r2SCAN predicts that AlB2-type zirconium diboride has an out-of-plane (c-axis) ρλ product of 24.00 10⁻¹⁶ Ω m².